Calculated properties

Compound  Symmetry  Case  Functional  Remark  Result
Mn2FeAl3  P4/mmm  V_Al[0], site 2h at 0.5 0.5 0.17, Al-rich  r²SCAN  ends as Fe on Al's site beside a vacancy of Fe  formation energy 1.85 eV
Ba4PdCu  P2/m  -  r2SCAN+rVV10  -  magnetisation 0.023 T; spin polarisation at Fermi level 24 %
La2ZnPdO6  P2_1/c  V_O, site 4e at 0.34 0.21 0.05  DD-RSH-CAM  further charges may be stable  transition level above valence band (+2/+1) 1.02 eV; transition level below conduction band (+2/+1) 2.65 eV; transition level above valence band (+1/0) 1.93 eV; transition level below conduction band (+1/0) 1.73 eV
wurtzite ZnO  P63mc  Ag on Zn's site next to Sn on Zn's site  r²SCAN  -  binding energy (positive if they attract) (Ag_Zn(0) + Sn_Zn(+2) → Ag_Zn–Sn_Zn(+2)) 0.31 eV; binding energy (positive if they attract) (Ag_Zn(-1) + Sn_Zn(+2) → Ag_Zn–Sn_Zn(+1)) 1.01 eV
MgCdSi2P4  I-4  (101) surface, ending in half a plane of Cd over P  r²SCAN  -  mean surface energy 1.13 J/m²; mean tensile surface stress averaged over directions 0.9 N/m
RbNaS  P4/nmm  V on Na's site, in the growth that favours it most  r2SCAN+rVV10 with HSE06 band edges  further charges may be stable  formation energy with Fermi level in mid gap 0.61 eV
(112) Fe2MnGa surface  I4/mmm  outermost layer Fe2MnGa, subsurface Fe2MnGa  r²SCAN  -  tensile surface stress averaged over directions 1.8 N/m
LaVxCr1−xO3 (x = 0.25)  Pnma  disordered solid solution  r2SCAN+U  -  mean nearest neighbour distances (V–O) 2.00 Å; mean nearest neighbour distances (Cr–O) 1.98 Å